Computed values

The (110) surface plane of cubic MnCoPtAl (space group F-43m) (4.2 Å film) was studied in r2SCAN meta-GGA, where its mean NN distance equals 2.538 Å, its z_max − z_min of the slab's atomic positions equals 2.474 Å and its min. internuclear distance equals 2.519 Å.

Within DFT (PBEsol), the (100) surface plane of tetragonal SrLaGe4 (space group I-4m2) (11.2 Å film) is found to have a mean NN distance of 2.688 Å, a z_max − z_min of the slab's atomic positions of 9.559 Å and a min. internuclear distance of 2.406 Å.

Within HSE06 hybrid DFT, the (001) surface plane of monoclinic TlZnCl3 (space group C2/m) (4.9 Å film) is found to have a mean NN distance of 2.422 Å, a z_max − z_min of the slab's atomic positions of 2.591 Å and a min. internuclear distance of 2.221 Å.

Within r2SCAN meta-GGA, the (10-10) surface plane of trigonal Y2ZrZn3 (space group P-3m1) (8.4 Å film) is found to have a mean NN distance of 2.875 Å, a z_max − z_min of the slab's atomic positions of 6.986 Å and a min. internuclear distance of 2.821 Å.

Within HSE06 hybrid DFT, the (110) surface plane of monoclinic Mg2Si3O8 (space group C2/m) (14.2 Å film) is found to have a mean NN distance of 1.748 Å, a z_max − z_min of the slab's atomic positions of 13.85 Å and a min. internuclear distance of 1.563 Å.

The (11-20) surface plane of rhombohedral ZnInAsTe (space group R3m) (4.3 Å film) was studied in HSE06 hybrid DFT, where its mean NN distance equals 2.507 Å, its z_max − z_min of the slab's atomic positions equals 2.755 Å and its min. internuclear distance equals 2.430 Å.

Within r2SCAN meta-GGA, the (100) surface of LiSr2RuO6 (space group I4/m) (5.4 Å film) is found to have a mean NN distance of 1.956 Å, a z_max − z_min of the slab's atomic positions of 5.006 Å and a min. internuclear distance of 1.791 Å.

Within HSE06 hybrid DFT, the (10-10) surface plane of hexagonal AuRhO2 (space group P63/mmc) (5.3 Å film) is found to have a mean NN distance of 1.991 Å, a z_max − z_min of the slab's atomic positions of 4.323 Å and a min. internuclear distance of 1.971 Å.

The (010) surface plane of orthorhombic Mn2ZrWO8 (space group Cmmm) (7.0 Å film) was studied in HSE06 hybrid DFT (remark: not the ground state), where its mean NN distance equals 1.916 Å, its z_max − z_min of the slab's atomic positions equals 6.106 Å and its min. internuclear distance equals 1.801 Å.

Within r2SCAN meta-GGA, the (10-10) surface plane of hexagonal Ti2Cu3Al (space group P63/mmc) (4.3 Å film) is found to have a mean NN distance of 2.505 Å, a z_max − z_min of the slab's atomic positions of 2.998 Å and a min. internuclear distance of 2.381 Å.

The (010) surface of Co3NiCu3 (space group Imm2) (8.7 Å film) was studied in DFT (PBEsol), where its mean NN distance equals 2.417 Å, its z_max − z_min of the slab's atomic positions equals 7.040 Å and its min. internuclear distance equals 2.308 Å.

The (110) surface plane of tetragonal Pb3Sn2SeTe4 (space group I4/mmm) (6.3 Å film) was studied in HSE06 hybrid DFT, where its mean NN distance equals 2.908 Å, its z_max − z_min of the slab's atomic positions equals 3.314 Å and its min. internuclear distance equals 2.772 Å.

Within DFT (PBEsol), a film, in (100) orientation, of Co3PtNi2 (about 11 Å thick (on the ordered crystal's own axes), with Fe for the outermost Ni) is found to have a mean NN distance of 2.410 Å, a height difference Δz between the highest and lowest atoms of 9.848 Å and a distance from a substituted site to the nearest host atom in the film of 2.342 Å.

Within r2SCAN meta-GGA, the (100) surface plane of orthorhombic W5Ag3 (space group Immm) (5.0 Å film) (remark: doubtful: the cell's symmetry or starting geometry may have kept it from a lower structure) is found to have a mean NN distance of 2.582 Å, a z_max − z_min of the slab's atomic positions of 4.416 Å and a min. internuclear distance of 2.452 Å.

Within r2SCAN meta-GGA, the (100) surface plane of tetragonal HfNbPd (space group P4/nmm) (5.1 Å film) is found to have a mean NN distance of 2.681 Å, a z_max − z_min of the slab's atomic positions of 3.293 Å and a min. internuclear distance of 2.647 Å.

A film, in (100) orientation, of Pt8Al (about 8 Å thick ({110} on the underlying cubic axes), with Pd for the outermost Pt) was studied in DFT (PBEsol), where its mean NN distance equals 2.676 Å, its height difference Δz between the highest and lowest atoms equals 6.781 Å and its distance from a substituted site to the nearest host atom in the film equals 2.635 Å.